{"formula": "In3Ga4P6As", "sg": "R3m", "case": "+3% biaxial strain in the (0001) plane, other dimensions held", "xc": "MACE-MPA-0+D3(BJ) (machine-learned potential)", "frequency of the lowest Γ-point optical mode (negative values denote imaginary frequencies) [1/cm]": 33.21}
{"formula": "Na₂HgGeTeSSe₂", "sg": "P1", "xc": "PBEsol", "remark": "doubtful: the gap is so narrow that the bands may be inverted", "directionally averaged hole effective mass (harmonic mean) [m_0]": 0.760}
{"formula": "Mg3Al", "sg": "Pm-3m", "xc": "PBEsol", "N(E) within ~0.2 eV of E_F [states/eV per atom]": 0.409, "free-carrier plasma energy averaged over all directions [eV]": 8.042, "orientation-averaged ρλ product [10⁻¹⁶ Ω m²]": 8.666}
{"formula": "CuSc₂AsS₂", "sg": "I-4m2", "xc": "WC", "frequency of the lowest Γ-point optical mode (negative values denote imaginary frequencies) [1/cm]": 25.56}
{"formula": "LiCd₂GaSe₄", "sg": "I-4", "xc": "PET-OMat-S (machine-learned potential)", "c44 [GPa]": 21.54, "Poisson's ratio (Voigt–Reuss–Hill average)": 0.313, "v_L (polycrystal) [km/s]": 3.595, "transverse wave speed c_T in a polycrystalline solid [km/s]": 1.874, "Θ_D (elastic) [K]": 208.8}
{"formula": "tellurobismuthite (bismuth telluride)", "case": "at 4.5 GPa", "expt.": "Bi2Te3 (trigonal, R-3m) at ambient pressure: band gap 0.13 eV", "xc": "HSE06+D3(BJ)", "calculated VBM–CBM gap [eV]": 0.58}
{"formula": "Hg₂Zn₄SeTe₅", "sg": "P3m1", "xc": "MACE-MPA-0 (machine-learned potential)", "Voigt–Reuss–Hill shear modulus [GPa]": 18.04, "Hill-averaged Young's modulus [GPa]": 47.44, "c11 [GPa]": 67.41, "c12 [GPa]": 34.29, "c13 [GPa]": 25.01, "c33 [GPa]": 81.39}
{"formula": "Al2AsSb", "sg": "P4/nmm", "xc": "AM05", "remark": "without LO-TO splitting", "ω_max(Γ) [1/cm]": 276}
{"formula": "KYO₂", "sg": "P6₃/mmc", "xc": "r2SCAN", "frequency of the lowest Γ-point optical mode (negative values denote imaginary frequencies) [1/cm]": 53.78, "average κ_L at 300 K [W/m·K]": 9.329, "lattice thermal conductivity perpendicular to the c axis at 300 K [W/m·K]": 11.53, "κ_L,c(300 K) [W/m·K]": 4.933, "direction-averaged lattice contribution to the thermal conductivity at 300 K with every element isotopically pure [W/m·K]": 9.406}
{"formula": "Heusler HfRu2Sn", "sg": "Fm-3m", "xc": "optPBE-vdW", "N(E) within ~0.2 eV of E_F [states/eV per atom]": 0.124}
{"formula": "AlGa", "sg": "R-3m", "xc": "HSE06", "N(E) within ~0.2 eV of E_F [states/eV per atom]": 0.336, "average v_F [10⁵ m/s]": 16.16}
{"formula": "silver tetrachloroaluminate (AgAlCl₄)", "sg": "I-4", "xc": "PBEsol", "c33 [GPa]": 12.13, "c44 [GPa]": 5.22, "Poisson's ratio (Voigt–Reuss–Hill average)": 0.281, "v_L (polycrystal) [km/s]": 1.965, "transverse wave speed c_T in a polycrystalline solid [km/s]": 1.084, "Θ_D (elastic) [K]": 118.7}